At the RS-DDH level, Al₅Sb₃Se₃ (Pmm2) (+2.4% uniaxial strain along [010]) shows a calculated smallest direct gap of 1.491 eV. According to HSE12s, alpha-tungsten carbide (+3% uniaxial strain along [11-20]) has a density of states within about 0.2 eV of the Fermi level of 0.094 states/eV per atom, an energy relative to the unstrained cell of 19.61 meV/atom and a uniaxial stress, positive in tension of 19.34 GPa. At the PET-OMat-S (machine-learned potential) level, Y₂Ag₂MgGa₂ (P1̄) (P-1 order) shows a shear modulus (Hill average) of 28.47 GPa, a Young's modulus (Hill average) of 74.99 GPa, a highest zone-centre vibration of the computed cell of 284.3 cm⁻¹, an energy relative to the C2/m order of 42.07 meV/atom, a Poisson's ratio (Hill average) of 0.317 and a longitudinal speed of sound in a polycrystal of 4.142 km/s. According to DFT-PBEsol, PtAgSn6 (R-3) has a density of states within about 0.2 eV of the Fermi level of 0.446 states/eV per atom. At the HSE06+D3(BJ) level, SiS (Cmc21) (+2.25% uniaxial strain along [100], other dimensions held) (remark: doubtful: the cells may differ in a second way, such as a distortion that only some of them made, so their differences needn't come from the stated change) shows a calculated band gap of 0.66 eV. At the DFT (r2SCAN) level, AlSr₂NbO₆ (I4/mmm) (P4/mmm order with 100% unlike pairs) shows a density of 5.497 g/cm³, a mean distance to the nearest neighbour of 2.087 Å, a lattice constant a of 5.508 Å and a lattice constant c of 7.789 Å. At the DFT-PBEsol level, Cu2SiSe3 (Cm) (Cm order with 56% unlike pairs) (remark: doubtful: it relaxed to a cell whose proportions differ from the given one's by over 8%) shows a volume of 20.5 Å³ per atom. According to LDA (VWN), calcium nitride chloride (R3̄m) (remark: doubtful) has a hole mass (harmonic mean over directions) of 2.309 m_e. At the DFT (r2SCAN) level, HfZrIr₂Co₂In₂ (P4̄m2) shows a formation energy of -0.56 eV per atom. According to DFT-PBEsol, MnV2B4 (Immm) has a formation energy of -0.66 eV per atom. At the PET-MAD-S 1.6 (machine-learned potential) level, β-molybdenum monoboride (Cmcm) (+1.6% uniaxial strain along [010], other dimensions held) shows an energy relative to the unstrained cell of 3.225 meV/atom and a uniaxial stress, positive in tension of 6.056 GPa. At the EAM (force field) level, Pt6AgAu (P4/mmm) (-3% biaxial strain in the (001) plane) shows a volume of 15.1 Å³ per atom. At the DFT (r2SCAN) level, Li6H2ClF3 (Cm) shows an elastic Debye temperature of 520.3 K. At the hybrid DFT (HSE06) level, CaCuO₂ (P2₁/m) (at 4 GPa) shows a volume of 12.0 Å³ per atom. According to DFT-PBEsol, Zn₃Se₂Te (I4̄m2) (+3% uniaxial strain along [100]) has a hole mass (harmonic mean over directions) of 0.198 m_e, a median energy of the optical transitions of 4.812 eV, an energy relative to the unstrained cell of 4.578 meV/atom and a uniaxial stress, positive in tension of 2.076 GPa. At the DFT (r2SCAN) level, Bi₂CF₂ (P3̄m1) (on the lattice of Y2CF2) shows an elastic constant C44 of 68.92 GPa, a Poisson's ratio (Hill average) of 0.385, a longitudinal speed of sound in a polycrystal of 4.801 km/s, a transverse speed of sound in a polycrystal of 2.073 km/s and an elastic Debye temperature of 284.7 K. According to DFT-PBEsol, Cr₄Ga (I4/m) has a density of states within about 0.2 eV of the Fermi level of 0.703 states/eV per atom, a shear modulus (Hill average) of 124.5 GPa, a Young's modulus (Hill average) of 319.2 GPa, an elastic constant C11 of 406.5 GPa, an elastic constant C12 of 149.1 GPa and an elastic constant C13 of 167.3 GPa. According to GW (G0W0 from PBE), GaAl₅As₆ (Pmm2) (+2.4% biaxial strain in the (001) plane) has a calculated band gap of 1.61 eV. At the rVV10 level, NbMn2O6 (C2/m) shows a calculated band gap of 0.00 eV. According to DFT-PBEsol, In2Sc3BN6 (Pm) has a volume of 11.5 Å³ per atom. At the TM level, Rh₅Pt₄ (I4/mmm) shows a density of states within about 0.2 eV of the Fermi level of 1.751 states/eV per atom. According to r2SCAN+D3(BJ), La₂PBr₂ (P3̄m1) has a lattice constant a of 4.248 Å, a lattice constant c of 10.05 Å, a density of 4.954 g/cm³ and a mean distance to the nearest neighbour of 3.000 Å. At the hybrid DFT (HSE06) level, NaZn₄As₃ (R3̄m) (+1.6% uniaxial strain along [11-20], other dimensions held) shows a calculated band gap of 0.69 eV. At the SCAN level, BeAu2F4 (I-42m) shows a formation energy of -1.64 eV per atom.